| Compound | Case | Theory | Remark | Result |
|---|---|---|---|---|
| GaP (F-43m) with Si replacing 3.12% of the Ga atoms (7.7×10²⁰ cm⁻³) | neutral dopants arranged periodically, fixed undoped r2SCAN cell, without spin-orbit interaction | HSE06 on r2SCAN geometries | not checked against measurements | Fermi-surface band velocity as a fraction of the undoped band's, corrected for folding by the dopant superlattice 0.96; spectral weight of the band crossing EF after unfolding 84 %; projection of the band onto Si atoms at the Fermi surface 5.1 %; host band weight on the substitution site before doping (at the Fermi surface) 1.9 % |
| GaN:Bi (P63mc, [Bi] = 1.2×10²¹ cm⁻³, 2.78% of N sites) | neutral dopants arranged periodically, fixed undoped r2SCAN cell, without spin-orbit interaction | TASK on r2SCAN geometries | not checked against measurements | doped-to-undoped conduction band velocity ratio at the filling level for one electron per dopant, corrected for supercell band folding 0.98; unfolded conduction band (CB) weight at the Fermi level for an electron density equal to the dopant density 87 %; Bi contribution to the conduction band at the energy reached by filling it with one electron per dopant 0.8 %; contribution of the replaced host atom to the conduction band before doping, at the Fermi level for one electron per dopant 1.8 % |